| Formula | Symmetry | System | Functional | Remark | Result | experiment |
|---|---|---|---|---|---|---|
| t-ZrO<sub>2</sub>(100)/InAs(110) junction | - | - | r²SCAN+rVV10 | - | work of separation 0.845 J/m²; shortest distance across 2.04 Å; interface dipole -1.52 eV | - |
| Cmcm ZrSi2(010) on I4/mcm TlInTe2(110), fit 2 | - | - | r²SCAN+rVV10 with HSE06 band edges | this method failed a lab check: a barrier's change between two metals on one substrate | electron barrier 0.127 eV; hole barrier 0.786 eV | - |
| Cs<sub>2</sub>ZrCl<sub>6</sub>(111)/hexagonal ZnS(10-10) [4H polytype] junction | - | - | r²SCAN+rVV10 | - | work of separation 0.308 J/m²; shortest distance across 2.52 Å; interface dipole -1.62 eV | - |
| Sb<sub>2</sub>Te<sub>2</sub>Se(0001)/monoclinic BiVO<sub>4</sub>(010) stack | - | - | r²SCAN+rVV10 with HSE06 band edges | - | valence offset (film less substrate) 2.75 eV; conduction offset (film less substrate) -0.185 eV | - |
| Ti<sub>2</sub>GaN(0001)/CuGaTe<sub>2</sub>(103) junction | - | - | r²SCAN+rVV10 | this method failed a lab check: work of separation | work of separation 2.87 J/m² | - |
| Ga<sub>2</sub>GeSe | #122 | - | HSE06 with spin-orbit coupling where it matters, at 300 K | - | density-of-states mass of the electrons in HSE06 0.07 mₑ | - |
| Co<sub>2</sub>FeAl(111)/Cu(111) junction, fit 2 | - | - | r²SCAN+rVV10 | - | work of separation 3.43 J/m²; shortest distance across 2.28 Å; contact potential -0.982 eV | - |
| rock-salt ScN | Fm-3m | - | DFT (r2SCAN) | - | formation energy -2.18 eV/atom | formation enthalpy -68 kcal/mol, or -1.47 eV/atom (298 K) |
| junction between CdS and InP<sub>0.375</sub>As<sub>0.625</sub> on InAs<sub>0.5625</sub>P<sub>0.4375</sub>(110) | - | - | HSE06 with spin–orbit coupling | - | hole barrier from the first layer into the second -1.16 eV; calculated first layer's gap 1.92 eV; calculated second layer's gap 0.682 eV | - |
| FeCo(110)/ZnSe(110) junction | - | - | r²SCAN+rVV10 | this method failed a lab check: work of separation | work of separation 1.77 J/m² | - |
| Pt(111)–Bi<sub>2</sub>O<sub>3</sub>(010) interface | - | - | r²SCAN+rVV10 | - | spacing 2.16 Å | - |
| MoTeSe on Mo0.25W0.75Se2 | - | - | r²SCAN+rVV10 with HSE06 band edges | - | electron barrier from the lower sheet into the upper -0.537 eV | - |
| Rh(100) contact to monolayer PtS<sub>2</sub> | - | - | r²SCAN+rVV10 | the sheet didn't stay whole | unrelaxed work of separation 2.21 J/m²; spacing 2.00 Å; work function of the contact 5.20 eV; change of vacuum level on adding the sheet 0.217 eV | - |
| titanium vanadium germanide (Ti<sub>3</sub>V<sub>2</sub>Ge<sub>3</sub>) | #193 | (10-12) slab | DFT (PBEsol) | - | work function 4.32 eV | - |
| AgInO<sub>2</sub>(01-12)/AgCd<sub>2</sub>GaS<sub>4</sub>(100) stack | - | - | r²SCAN+rVV10 with HSE06 band edges | - | valence offset (film less substrate) 0.0390 eV; conduction offset (film less substrate) -0.570 eV | - |
| MoSi<sub>2</sub>(101)/BaZnO<sub>2</sub>(10-10) junction | - | - | r²SCAN+rVV10 | this method failed a lab check: work of separation | work of separation 2.47 J/m² | - |
| Pmmn TaNi3(010) on R-3m LaCuO2(11-20) | - | - | r²SCAN+rVV10 | - | shortest distance across 1.91 Å; interface dipole 1.89 eV | - |
| V<sub>2</sub>B<sub>3</sub>(010)/Ba<sub>2</sub>ZrS<sub>4</sub>(101) junction, fit 2 | - | - | r²SCAN+rVV10 | this method failed a lab check: work of separation | work of separation 2.09 J/m² | - |
| hexagonal BN(0001)/CaCd<sub>2</sub>Sb<sub>2</sub>(0001) stack | - | - | r²SCAN+rVV10 with HSE06 band edges | - | valence offset (film less substrate) -3.66 eV; conduction offset (film less substrate) 1.27 eV | - |
| Ag<sub>3</sub>Sn(100)/NiAs(10-11) junction | - | - | r²SCAN+rVV10 | - | shortest distance across 2.47 Å; contact potential -0.196 eV | - |
| CrN(100)/cubic CdS(100) junction | - | - | r²SCAN+rVV10 | - | work of separation 0.983 J/m²; shortest distance across 2.27 Å; interface dipole -0.0535 eV | - |
| InGaP<sub>2</sub>(112) [zincblende (110)]/WSe<sub>2</sub>(0001) stack | - | - | r²SCAN+rVV10 with HSE06 band edges | - | valence offset (film less substrate) -0.384 eV; conduction offset (film less substrate) -0.0194 eV | - |
| junction between Ga<sub>0.9375</sub>In<sub>0.0625</sub>As and In<sub>0.125</sub>Al<sub>0.0625</sub>Ga<sub>0.8125</sub>As<sub>0.75</sub>Sb<sub>0.25</sub> on GaAs(001) | - | - | HSE06 with spin–orbit coupling | - | electron barrier from the first layer into the second 0.0222 eV; hole barrier from the first layer into the second -0.388 eV; calculated first layer's gap 1.19 eV; calculated second layer's gap 0.825 eV | - |
| Lu5Ge3 | P63/mcm | (11-22) surface | DFT (r2SCAN) | - | surface energy 1.37 J/m2 | - |
| CdPSe<sub>3</sub>/Bi<sub>2</sub>Te<sub>2</sub>Se heterobilayer | - | - | r²SCAN+rVV10 | - | binding energy 13.0 meV/Å²; spacing 3.60 Å; interface dipole -0.0456 eV | - |
| P-3m1 BaMg2As2(0001) on F-43m SiC(110) | - | - | r²SCAN+rVV10 | - | work of separation 1.34 J/m²; shortest distance across 2.08 Å; interface dipole -2.54 eV | - |
| Gd in contact with InAs(110) | - | - | r²SCAN with HSE06 band edges | this method failed a lab check: a barrier's change between two contacts on one III–V crystal; this method failed a lab check: a barrier's change between two nitrides or other such compounds on Si or Ge; 4f levels left out | electron barrier -0.539 eV; hole barrier 0.788 eV | - |
| Mo0.25W0.75Se2 on PtSeS | - | - | r²SCAN+rVV10 with HSE06 band edges | this method failed a lab check: barrier for holes | hole barrier from the lower sheet into the upper -1.27 eV | - |
| intermetallic Co<sub>5</sub>Rh<sub>4</sub> | #139 | - | DFT (r2SCAN) | - | volume 12.5 Å³/atom | - |
| Ag(100)/hexagonal CdSe(10-10) junction, fit 4 | - | - | r²SCAN+rVV10 | this method failed a lab check: work of separation | work of separation 0.903 J/m² | - |
| amorphous SiO2/HfO2 with an oxide layer of 75% Ba and 25% Y | - | - | DFT (r2SCAN) | a learned potential made the glass | added thickness 2.96 Å; energy per cation from its crystalline oxide -1.12 eV | - |
| LaAsTe(100)/CaS(100) stack, fit 2 | - | - | r²SCAN+rVV10 with HSE06 band edges | - | valence offset (film less substrate) 2.76 eV; conduction offset (film less substrate) -0.178 eV | - |